tetragonal (P42/nmc) Hf0.25Zr0.75O2 with Si on 6.25% of the cation sites, stress-free, one quasi-random Zr23Hf7Si2O64 cell / r²SCAN+rVV10 (remark: the tetragonal cell is distorted, and is tetragonal only on average) / mean Born dynamical charge of Si 3.88 e / mean Born dynamical charge of Zr 5.37 e / mean Born dynamical charge of Hf 5.31 e / mean Born dynamical charge of O -2.63 e